Simulation summary

Task: estimate the r2SCAN meta-GGA result for Zr3Ni2PtZn3 in #189.
Answer: real dielectric function ε1(633 nm) 9.2 and ε″(633 nm) 28

Task: estimate the r2SCAN meta-GGA result for Rh2ZnIn2 in #71.
Answer: real dielectric function ε1(633 nm) -5.3 and ε″(633 nm) 14

Q: What does r2SCAN meta-GGA give for HfPdGa in #189?
A: The real dielectric function ε1(633 nm) is 10 and the ε″(633 nm) is 24.

Q: What does r2SCAN meta-GGA give for Hf2ZrTiN4 in #10?
A: The real dielectric function ε1(633 nm) is -13 and the ε″(633 nm) is 3.9.

Task: estimate the r2SCAN meta-GGA result for ZrNiIn5 in #123.
Answer: real dielectric function ε1(633 nm) 2.0 and ε″(633 nm) 24

Task: estimate the r2SCAN meta-GGA result for SrZnIn2 in Cmcm.
Answer: real dielectric function ε1(633 nm) -1.6 and ε″(633 nm) 17

Task: estimate the r2SCAN meta-GGA result for La7Sb in Fm-3m.
Answer: real dielectric function ε1(633 nm) -15 and ε″(633 nm) 18

Task: estimate the r2SCAN meta-GGA result for Zr2N in I41/amd.
Answer: real dielectric function ε1(633 nm) -1.7 and ε″(633 nm) 18

Task: estimate the r²SCAN+rVV10 result for K3Ga2Sb2 in #71.
Answer: real dielectric function ε1(633 nm) 9.6 and ε″(633 nm) 5.0

Q: What does r2SCAN meta-GGA give for Nb6PtAl in Pm-3?
A: The real dielectric function ε1(633 nm) is -7.6 and the ε″(633 nm) is 32.

Q: What does r2SCAN meta-GGA give for Ba2Mg4GeSi3 in #115?
A: The real dielectric function ε1(633 nm) is 10 and the ε″(633 nm) is 9.7.

Q: What does r2SCAN meta-GGA give for La2Pd3Zn4Sn in P-4m2?
A: The real dielectric function ε1(633 nm) is -6.5 and the ε″(633 nm) is 16.

Q: What does r2SCAN meta-GGA give for Ca2PtAu in #38?
A: The real dielectric function ε1(633 nm) is 4.5 and the ε″(633 nm) is 16.

Task: estimate the r2SCAN meta-GGA result for La3Ni8Ag in #160.
Answer: real dielectric function ε1(633 nm) 0.86 and ε″(633 nm) 22

Task: estimate the r2SCAN meta-GGA result for Sc3Pd5 in #65.
Answer: real dielectric function ε1(633 nm) 2.5 and ε″(633 nm) 17

Q: What does r²SCAN+rVV10 give for La6S5 in #12?
A: The real dielectric function ε1(633 nm) is -4.2 and the ε″(633 nm) is 5.2.

Q: What does r2SCAN meta-GGA give for CaYMgGa in F-43m?
A: The real dielectric function ε1(633 nm) is 1.7 and the ε″(633 nm) is 24.

Q: What does r2SCAN meta-GGA give for W2Ru5AlB2 in #127?
A: The real dielectric function ε1(633 nm) is 12 and the ε″(633 nm) is 29.

Task: estimate the r2SCAN meta-GGA result for TbRhSi3 in I4mm.
Answer: real dielectric function ε1(633 nm) -0.37 and ε″(633 nm) 24

Task: estimate the r2SCAN meta-GGA result for Ca3AgGe3 in #12.
Answer: real dielectric function ε1(633 nm) 13 and ε″(633 nm) 13

Q: What does r2SCAN meta-GGA give for YCrB4 in #55?
A: The real dielectric function ε1(633 nm) is 9.7 and the ε″(633 nm) is 21.

Q: What does r2SCAN meta-GGA give for Sc4MgAgGa2 in #166?
A: The real dielectric function ε1(633 nm) is -0.59 and the ε″(633 nm) is 20.

Task: estimate the r2SCAN meta-GGA result for Nb2Ni3Si in #194.
Answer: real dielectric function ε1(633 nm) -0.48 and ε″(633 nm) 27

Task: estimate the r2SCAN meta-GGA result for Rh2PdSi2 in #127.
Answer: real dielectric function ε1(633 nm) -3.4 and ε″(633 nm) 9.6